## Pd6Cu2B (Fm-3m), +3% biaxial strain in the (001) plane
PBEsol results
reflectance at 589 nm: 64.28 %
refractive index at 589 nm: 2.035
k at 589 nm: 3.684
k at 193 nm: 1.577

## simple cubic P
r²SCAN+D3(BJ) results
reflectance at 589 nm: 84.98 %
refractive index at 589 nm: 1.086
k at 589 nm: 4.957
refractive index at 193 nm: 1.894
k at 193 nm: 2.451
experiment: P (white, I-43m): refractive index 2.144 (at 589 nm, 298 K)

## Cu2InAlSe4 (Ama2)
SCAN results
reflectance at 589 nm: 26.71 %
refractive index at 589 nm: 3.007
k at 589 nm: 0.596
refractive index at 193 nm: 2.293
k at 193 nm: 2.011

## TiRuCo2Si5 (P3m1)
r²SCAN results
reflectance at 589 nm: 51.15 %
refractive index at 589 nm: 3.880
k at 589 nm: 2.821
refractive index at 193 nm: 2.513
k at 193 nm: 2.417

## HfTiRhAu3 (P4mm)
r²SCAN results
reflectance at 589 nm: 49.70 %
refractive index at 589 nm: 4.044
k at 589 nm: 2.591
k at 193 nm: 2.396

## Hg3BiI3 (Pm), -4.5% uniaxial strain along [010]
r²SCAN+rVV10 results
reflectance at 589 nm: 30.77 %
refractive index at 589 nm: 3.230
k at 589 nm: 0.878
refractive index at 193 nm: 1.667
k at 193 nm: 1.690

## Hf6PtAl2 (P-62m), +0.8% uniaxial strain along [1-100]
PBEsol results
reflectance at 589 nm: 53.70 %
refractive index at 589 nm: 3.975
k at 589 nm: 3.097
refractive index at 193 nm: 1.540
k at 193 nm: 2.031

## AuIn2SnBi (P3m1)
SCAN+rVV10 results
reflectance at 589 nm: 78.91 %
refractive index at 589 nm: 1.608
k at 589 nm: 4.868
refractive index at 193 nm: 0.617
k at 193 nm: 1.864

## TaMnNi5Rh (Pmmm), -1.6% uniaxial strain along [010]
r²SCAN results
reflectance at 589 nm: 63.47 %
refractive index at 589 nm: 4.702
k at 589 nm: 4.356
refractive index at 193 nm: 1.168
k at 193 nm: 2.219

## CaAgSb (Pnma)
LDA results
reflectance at 589 nm: 49.35 %
refractive index at 589 nm: 4.618
k at 589 nm: 2.215
refractive index at 193 nm: 1.247
k at 193 nm: 1.808

## NbFe2Si (Fm-3m)
r²SCAN results
reflectance at 589 nm: 53.56 %
refractive index at 589 nm: 5.982
k at 589 nm: 1.665
refractive index at 193 nm: 1.734
k at 193 nm: 2.335

## MgCuSTe (P4/mmm)
PBEsol results
reflectance at 589 nm: 16.99 %
refractive index at 589 nm: 2.001
k at 589 nm: 0.797
refractive index at 193 nm: 2.039
k at 193 nm: 2.041

## Zr3In (P6_3/mmc), on the lattice of Ti3In
MS1 results
reflectance at 589 nm: 61.31 %
refractive index at 589 nm: 3.104
k at 589 nm: 3.905
refractive index at 193 nm: 1.538
k at 193 nm: 1.960

## GeSi5C5Sn (Pmm2)
TM results
reflectance at 589 nm: 21.33 %
refractive index at 589 nm: 2.637
k at 589 nm: 0.424
refractive index at 193 nm: 2.442
k at 193 nm: 2.476

## Sr2MnTaO6 (Fm-3m)
r²SCAN results
reflectance at 589 nm: 7.279 %
refractive index at 589 nm: 1.738
k at 589 nm: 0.034
refractive index at 193 nm: 1.821
k at 193 nm: 1.476

## ZnTiN2 (I4_1/amd)
PBEsol results
reflectance at 589 nm: 48.37 %
refractive index at 589 nm: 4.322
k at 589 nm: 2.272
refractive index at 193 nm: 2.185
k at 193 nm: 2.243
minimum optical phonon frequency ω_min at the Γ point (imaginary modes negative): -161.7 cm^-1